Computed values

r2SCAN meta-GGA run on ScInP2O8 (space group No. 119) finished: maximum Pockels coefficient r_max = 1.99 pm/V, largest EO figure of merit n³r = 12.7 pm/V, maximum n³r/ε with ε along the applied field = 1.33 pm/V
r2SCAN and r2SCAN+rVV10 run on ordered Mg0.75Cd0.25Te (space group No. 115) finished: maximum Pockels coefficient r_max = 2.92 pm/V, largest EO figure of merit n³r = 37.4 pm/V, maximum n³r/ε with ε along the applied field = 4.75 pm/V
r2SCAN and r2SCAN+rVV10 run on aluminum bismuth antimonide (Al2BiSb) (space group No. 122) finished: maximum Pockels coefficient r_max = 2.36 pm/V, largest EO figure of merit n³r = 98.1 pm/V, maximum n³r/ε with ε along the applied field = 7.33 pm/V
r2SCAN meta-GGA run on Al5P3S3 (space group Pmm2) finished: maximum Pockels coefficient r_max = 1.11 pm/V, largest EO figure of merit n³r = 15.7 pm/V, maximum n³r/ε with ε along the applied field = 1.81 pm/V
r2SCAN meta-GGA run on ScGeNbO6 (space group No. 102) finished: maximum Pockels coefficient r_max = 6.18 pm/V, largest EO figure of merit n³r = 74.4 pm/V, maximum n³r/ε with ε along the applied field = 3.17 pm/V
r2SCAN meta-GGA run on Ag3SeO4F (space group No. 215) finished: maximum Pockels coefficient r_max = 0.66 pm/V, largest EO figure of merit n³r = 5.26 pm/V, maximum n³r/ε with ε along the applied field = 0.57 pm/V, RI = 1.998
r2SCAN meta-GGA run on yttrium magnesium tin oxide (Y2MgSnO6) (space group No. 146) finished: maximum Pockels coefficient r_max = 2.21 pm/V, largest EO figure of merit n³r = 16.8 pm/V, maximum n³r/ε with ε along the applied field = 1.22 pm/V
r2SCAN and r2SCAN+rVV10 run on ordered WSe1.5S0.5 (space group No. 187) finished: maximum Pockels coefficient r_max = 0.16 pm/V, largest EO figure of merit n³r = 8.48 pm/V, maximum n³r/ε with ε along the applied field = 0.60 pm/V